First-principles data

Zr4WZn3 (space group P4/mmm), (110) surface, 4.7 Å film
functional: r²SCAN
density of states within about 0.2 eV of the Fermi energy: 0.957 states/eV per atom

Sr2Au4ZnSi3 (space group C222), Ge(Si) (5-fold site), sublattice concentration 1/9
functional: SOGGA11
density of states within about 0.4 eV of the Fermi energy: 0.389 states/eV per atom

Mg12InSn3 (space group P4/mmm), Sn(Mg)× (site 3 of 5), supercell size: 32 atoms
functional: r²SCAN
average outward breathing displacement of the defect's nearest neighbours: 0.021 Å
maximum host-atom displacement Δr_max: 0.037 Å

Pb7S2Se3Te2 (space group P-1), Br substituting for Se (site 1 of 2), 1 in 6
functional: SCAN
theoretical largest gap near EF: 0.637 eV
theoretical occupied-unoccupied gap: 0.000 eV

SnReS4 (space group Cm)
functional: rVV10
density of states within about 0.4 eV of the Fermi energy: 0.340 states/eV per atom
G_VRH: 21.06 GPa
E_VRH: 55.27 GPa
Poisson's ratio (Voigt–Reuss–Hill average): 0.312

Ca2Ag (space group I4/mmm), Mg substituting for Ag, 1 in 9
functional: HSE06
ΔE_sub: 0.5 eV

orthorhombic SiP2 (space group Pnma), sheet, 1 layer
functional: LDA
ionisation energy: 5.9 eV

LaTiPO (space group P4/nmm), S(P), sublattice concentration 1/8
functional: r2SCAN+SOC
density of states within about 0.4 eV of the Fermi energy: 0.462 states/eV per atom